Calculated properties

crystal & symmetry & method & result \\
\hline
Zr$_{3}$MoSi$_{2}$ & Cmmm & mBEEF & mean density of states in a window of roughly ±0.2 eV centred on E$_{F}$ 0.673 states/eV per atom \\
Li4AgI5 & R3m & PET-OMat-S (machine-learned potential) & Hill-averaged shear modulus G$_{H}$ 4.61 GPa; polycrystalline Young's modulus (Hill) 12.64 GPa; single-crystal elastic constant C11 23.92 GPa; single-crystal elastic constant C12 13.35 GPa; single-crystal elastic constant C13 11.73 GPa; single-crystal elastic constant C33 25.01 GPa \\